Calculated properties

* Cl-doped 2H-MoSe2 (P63/mmc) with 1% of Se sites substituted (3.2×10²⁰ cm⁻³), bulk layered crystal, periodic array of neutral dopants, at the undoped r2SCAN+rVV10 lattice, site symmetry 3m, no spin-orbit coupling: TASK on r²SCAN+rVV10 geometries (remark: not checked against measurements; another form is close in energy, and other methods may prefer it; its carriers are neither clearly free nor bound) VBM shift upon doping, with host-core alignment -0.011 eV, unfolded weight at the valence band edge E_v 99 %, Cl character at the top of the valence band 0.1 %, VBM spin splitting (minority − majority) 0.018 eV
* molybdenum-doped Zn2SnO4 (P4122) with Mo substituting on 3.12% of Zn sites (7.7×10²⁰ cm⁻³), periodic array of neutral dopants, site beside 6 O, at the undoped r2SCAN lattice, no spin-orbit coupling: TASK on r²SCAN geometries (remark: not checked against measurements) VBM shift upon doping, with host-core alignment -0.033 eV, unfolded weight at the valence band edge E_v 90 %, Mo character at the top of the valence band 0.1 %, VBM spin splitting (minority − majority) 0.016 eV, conduction-band shift ΔE_c relative to the undoped crystal, aligned at the host cores -0.034 eV, conduction-band-edge spectral weight after doping 99 %
* InGaZnO4 (R3m) with Te on 11.1% of the In sites (1.4×10²¹ cm⁻³), crystal with Ga and Zn in separate layers, periodic array of neutral dopants, at the undoped r2SCAN lattice, site symmetry m, no spin-orbit coupling: LAK on r²SCAN geometries (remark: not checked against measurements; another form is close in energy, and other methods may prefer it) VBM shift upon doping, with host-core alignment 0.034 eV, unfolded weight at the valence band edge E_v 99 %, Te character at the top of the valence band 0.0 %, conduction-band shift ΔE_c relative to the undoped crystal, aligned at the host cores 0.334 eV, conduction-band-edge spectral weight after doping 71 %, Te share of the CB edge 8.3 %
* lithium-doped ZnTe (F-43m) with a dopant concentration of 2.8×10²⁰ atoms/cm³ (1.56% of the zinc replaced), periodic array of neutral dopants, at the undoped r2SCAN+rVV10 lattice, no spin-orbit coupling: LAK on r²SCAN geometries (remark: not checked against measurements) VBM shift upon doping, with host-core alignment 0.031 eV, unfolded weight at the valence band edge E_v 98 %, Li character at the top of the valence band 0.2 %, conduction-band shift ΔE_c relative to the undoped crystal, aligned at the host cores 0.031 eV, conduction-band-edge spectral weight after doping 97 %, Li share of the CB edge 0.0 %
* carbon-doped AlP (F-43m) with a dopant concentration of 7.6×10²⁰ atoms/cm³ (3.12% of the aluminum replaced), periodic array of neutral dopants, at the undoped r2SCAN lattice, no spin-orbit coupling: r²SCAN (remark: not checked against measurements) VBM shift upon doping, with host-core alignment 0.033 eV, unfolded weight at the valence band edge E_v 97 %, C character at the top of the valence band 0.4 %, VBM spin splitting (minority − majority) 0.012 eV, conduction-band shift ΔE_c relative to the undoped crystal, aligned at the host cores 0.003 eV, conduction-band-edge spectral weight after doping 94 %
* aluminum-doped ZnSe (F-43m) with a dopant concentration of 6.9×10²⁰ atoms/cm³ (3.12% of the zinc replaced), periodic array of neutral dopants, at the undoped r2SCAN lattice, no spin-orbit coupling: HSE06 on r²SCAN geometries (remark: not checked against measurements) VBM shift upon doping, with host-core alignment -0.068 eV, unfolded weight at the valence band edge E_v 98 %, Al character at the top of the valence band 0.1 %, conduction-band shift ΔE_c relative to the undoped crystal, aligned at the host cores -0.131 eV, conduction-band-edge spectral weight after doping 99 %, Al share of the CB edge 2.1 %
* aluminum-doped InAs (F-43m) with a dopant concentration of 2.8×10²⁰ atoms/cm³ (1.56% of the indium replaced), periodic array of neutral dopants, at the undoped r2SCAN+rVV10 lattice, no spin-orbit coupling: r²SCAN (remark: not checked against measurements) VBM shift upon doping, with host-core alignment -0.010 eV, unfolded weight at the valence band edge E_v 99 %, Al character at the top of the valence band 0.1 %, conduction-band shift ΔE_c relative to the undoped crystal, aligned at the host cores 0.005 eV, conduction-band-edge spectral weight after doping 100 %, Al share of the CB edge 0.5 %
* germanium-doped AlAs (F-43m) with a dopant concentration of 6.8×10²⁰ atoms/cm³ (3.12% of the arsenic replaced), periodic array of neutral dopants, at the undoped r2SCAN lattice, no spin-orbit coupling: LAK on r²SCAN geometries (remark: not checked against measurements) VBM shift upon doping, with host-core alignment 0.199 eV, unfolded weight at the valence band edge E_v 79 %, Ge character at the top of the valence band 16 %, VBM spin splitting (minority − majority) 0.014 eV, conduction-band shift ΔE_c relative to the undoped crystal, aligned at the host cores 0.042 eV, conduction-band-edge spectral weight after doping 99 %
* α-Ga2O3:Ti (R-3c) with Ti_Ga on 6.25% of Ga sites, 2.6×10²¹ cm⁻³, periodic array of neutral dopants, at the undoped r2SCAN lattice, site symmetry 1, no spin-orbit coupling: TASK on r²SCAN geometries (remark: not checked against measurements; another form is close in energy, and other methods may prefer it) VBM shift upon doping, with host-core alignment -0.044 eV, unfolded weight at the valence band edge E_v 95 %, Ti character at the top of the valence band 0.4 %, VBM spin splitting (minority − majority) -0.001 eV, conduction-band shift ΔE_c relative to the undoped crystal, aligned at the host cores 0.212 eV, conduction-band-edge spectral weight after doping 94 %
* BAs:Be (F-43m, [Be] = 2.3×10²¹ cm⁻³, 6.25% of the B sublattice), periodic array of neutral dopants, at the undoped r2SCAN lattice, no spin-orbit coupling: TASK on r²SCAN geometries (remark: not checked against measurements) VBM shift upon doping, with host-core alignment 0.231 eV, unfolded weight at the valence band edge E_v 95 %, Be character at the top of the valence band 3.3 %, conduction-band shift ΔE_c relative to the undoped crystal, aligned at the host cores 0.166 eV, conduction-band-edge spectral weight after doping 97 %, Be share of the CB edge 1.6 %
* sodium-doped ZnTe (F-43m) with a dopant concentration of 2.8×10²⁰ atoms/cm³ (1.56% of the zinc replaced), periodic array of neutral dopants, at the undoped r2SCAN+rVV10 lattice, no spin-orbit coupling: LAK on r²SCAN geometries (remark: not checked against measurements) VBM shift upon doping, with host-core alignment 0.049 eV, unfolded weight at the valence band edge E_v 93 %, Na character at the top of the valence band 0.1 %, conduction-band shift ΔE_c relative to the undoped crystal, aligned at the host cores 0.027 eV, conduction-band-edge spectral weight after doping 96 %, Na share of the CB edge 0.0 %
* AlAs:Te (F-43m, [Te] = 1.4×10²¹ cm⁻³, 6.25% of the As sublattice), periodic array of neutral dopants, at the undoped r2SCAN lattice, no spin-orbit coupling: r²SCAN (remark: not checked against measurements) VBM shift upon doping, with host-core alignment -0.093 eV, unfolded weight at the valence band edge E_v 100 %, Te character at the top of the valence band 5.9 %, conduction-band shift ΔE_c relative to the undoped crystal, aligned at the host cores -0.086 eV, conduction-band-edge spectral weight after doping 99 %, Te share of the CB edge 4.3 %
* tin-doped rutile GeO2 (P42/mnm), 2.08% Ge-site substitution, 7.5×10²⁰ cm⁻³, periodic array of neutral dopants, at the undoped r2SCAN lattice, no spin-orbit coupling: r²SCAN (remark: not checked against measurements) VBM shift upon doping, with host-core alignment -0.007 eV, unfolded weight at the valence band edge E_v 99 %, Sn character at the top of the valence band 0.0 %, conduction-band shift ΔE_c relative to the undoped crystal, aligned at the host cores 0.042 eV, conduction-band-edge spectral weight after doping 99 %, Sn share of the CB edge 1.0 %
* GaSb (F-43m) with Sc on 3.12% of the Ga sites (5.5×10²⁰ cm⁻³), periodic array of neutral dopants, at the undoped r2SCAN+rVV10 lattice, no spin-orbit coupling: LAK on r²SCAN geometries (remark: not checked against measurements) VBM shift upon doping, with host-core alignment -0.078 eV, unfolded weight at the valence band edge E_v 95 %, Sc character at the top of the valence band 4.3 %, conduction-band shift ΔE_c relative to the undoped crystal, aligned at the host cores 0.041 eV, conduction-band-edge spectral weight after doping 89 %, Sc share of the CB edge 0.0 %
* R3m InGaZnO4 with 6.25% of the O atoms replaced by Br (3.1×10²¹ cm⁻³), crystal with Ga and Zn in separate layers, periodic array of neutral dopants, site beside 1 Ga and 3 Zn, at the undoped r2SCAN lattice, site symmetry 3m, no spin-orbit coupling: LAK on r²SCAN geometries (remark: not checked against measurements; the structure may be peculiar to so small a cell) VBM shift upon doping, with host-core alignment -0.399 eV, unfolded weight at the valence band edge E_v 69 %, Br character at the top of the valence band 9.2 %, conduction-band shift ΔE_c relative to the undoped crystal, aligned at the host cores -0.120 eV, conduction-band-edge spectral weight after doping 89 %, Br share of the CB edge 1.5 %
* Si (Fd-3m) substitutionally doped with 1.5×10²¹ cm⁻³ Ti (3.12 at.%), periodic array of neutral dopants, at the undoped r2SCAN lattice, no spin-orbit coupling: TASK on r²SCAN geometries (remark: not checked against measurements) VBM shift upon doping, with host-core alignment -0.214 eV, unfolded weight at the valence band edge E_v 83 %, Ti character at the top of the valence band 23 %, conduction-band shift ΔE_c relative to the undoped crystal, aligned at the host cores -0.198 eV, conduction-band-edge spectral weight after doping 52 %, Ti share of the CB edge 57 %
* tetragonal SnO2 (P42/mnm) doped with 5.7×10²⁰ cm⁻³ Pb (2.08% of the Sn sites), periodic array of neutral dopants, at the undoped r2SCAN lattice, no spin-orbit coupling: r²SCAN (remark: not checked against measurements) VBM shift upon doping, with host-core alignment -0.006 eV, unfolded weight at the valence band edge E_v 100 %, Pb character at the top of the valence band 0.0 %, conduction-band shift ΔE_c relative to the undoped crystal, aligned at the host cores -0.067 eV, conduction-band-edge spectral weight after doping 98 %, Pb share of the CB edge 4.2 %
* 2H-MoS2 (P63/mmc) with Te on 1% of the S sites (3.7×10²⁰ cm⁻³), bulk layered crystal, periodic array of neutral dopants, at the undoped r2SCAN+rVV10 lattice, no spin-orbit coupling: TASK on r²SCAN+rVV10 geometries (remark: not checked against measurements) VBM shift upon doping, with host-core alignment 0.004 eV, unfolded weight at the valence band edge E_v 100 %, Te character at the top of the valence band 0.3 %, conduction-band shift ΔE_c relative to the undoped crystal, aligned at the host cores -0.015 eV, conduction-band-edge spectral weight after doping 98 %, Te share of the CB edge 0.8 %